First-principles data

We ran r2SCAN+SOC on the (001) face of CaMgPd (space group Pnma, #62) (12.6 Å thick film) and found that its DOS within ~0.2 eV of E_F is 0.393 states/eV per atom.

We ran r2SCAN meta-GGA on the (110) surface of Hf5CN4 (space group C2/m) (9.1 Å film) and found that its work function φ is 3.5 eV.

When Pt2CuZn (space group I4/mmm) is calculated with DFT (PBEsol), the V/N is 14 Å³ per atom.

When the neutral Ti vacancy (8-fold site) in Ti3Mo2Si3 (space group Amm2, #38) (32-atom host supercell, chemical potentials taken from the elemental phases) is calculated with r2SCAN meta-GGA, the formation energy E_f is 2.5 eV.